Computed values

formula; system; theory; remark; shortest Si–N bond [Å]; longest Si–N bond length [Å]; bond length between surface Si and adsorbate C [Å]
adsorbate-free β-Si3N4(0001); "surface Si atom (bonded to 3 N, and to C of the adsorbate; 0.2 Å below the adsorbate-free surface's top heavy atom; one of 3 alike) beside reacted AlEt3 (split into Al (on N) and 3 × C2H5 (on Si)), coverage = 0.67/nm2"; r2SCAN+rVV10; "the surface is metastable, as it has a lower form; other products may be lower"; 1.73; 1.79; 1.88